{"formula": "bare NiSi(010), in the setting Pnma, whose b is the shortest axis", "case": "O atom (in CO; bonded to C) of reacted Ni(CO)4 (split into C3NiO3 (on Ni and Si) and CO (on Ni)), coverage 0.89 per nm²", "xc": "r²SCAN+rVV10", "remark": "the thin slab distorts; the surface is metastable, as it has a lower form; other products may be lower", "d(O–C) [angstrom]": 1.14, "z − z(top heavy atom of the adsorbate-free surface) [angstrom]": 3.2}